[r2SCAN meta-GGA] palladium tin arsenide Pd6Sn2As in P-62m, #189: average imaginary part of the interband relative permittivity (800–2500 nm) = 31
[r2SCAN+U] O8 Rb1 S2 V1 in P-3, #147: nearest-neighbour S–O distance = 1.45 Å, nearest-neighbour V–O distance = 2.01 Å, nearest-neighbour Rb–O distance = 2.99 Å
[r2SCAN+U] strontium manganese oxide Sr7Mn4O13 in P2_1/c, #14: formation energy = -2.71 eV atom⁻¹
[r2SCAN+rVV10] Ba4 Ge1 I2 S1 in P2/m, #10: imaginary part of the interband dielectric function at 3 eV = 4.1, imaginary part of the interband dielectric function at 5 eV = 4.0